Compound & Space group & System & Theory & Electron work function [eV] \\
\hline
TbMn$_{4}$Al$_{8}$ & I4/mmm, No. 139 & (001) surface & r2SCAN meta-GGA & 3.6 \\
Hf$_{2}$Nb$_{2}$C$_{3}$ & C2/m, No. 12 & (101) surface & DFT (PBEsol) & 3.9 \\